Calculated properties

Interstitial Ti in wurtzite GaN (P63mc) (charge +2, spin 1, about C3v symmetry, nucleus: Ga with 4 N at 1.93 to 2.00 Å, 3.94 Å from the atom with the most spin, mean of 3 alike) was studied in r2SCAN on HSE06 geometries (remark: the isotropic part lacks core polarization; in a test radical the isotropic part was over 25% off the all-electron value), where its isotropic ⁶⁹Ga hyperfine coupling a equals -2.44 MHz and its axial ⁶⁹Ga hyperfine coupling b (A∥ = a + 2b) equals -0.24 MHz.
Zn at the Ga position in beta-gallia (charge 0, spin 1/2, on the Ga site with 4 O at a mean 1.84 Å, about Cs symmetry, nucleus: Ga with 6 O at 1.93 to 2.14 Å, 4.7 Å from the atom with the most spin, mean of 2 alike) was studied in PBEsol on HSE06 geometries (remark: the isotropic part lacks core polarization), where its isotropic ⁶⁹Ga hyperfine coupling a equals -4.88 MHz and its axial ⁶⁹Ga hyperfine coupling b (A∥ = a + 2b) equals 0.38 MHz.
Within PBEsol on HSE06 geometries, Pt on Ga's site in InGaZnO4 (P2/m) (Ga and Zn ordered in rows, charge +2, spin 1/2, about C1 symmetry, nucleus: Ga with 5 O at 1.85 to 2.17 Å, 3.42 Å from the atom with the most spin) (remark: the isotropic part lacks core polarization) is found to have an isotropic ⁶⁹Ga hyperfine coupling a of 35.5 MHz and an axial ⁶⁹Ga hyperfine coupling b (A∥ = a + 2b) of 5.70 MHz.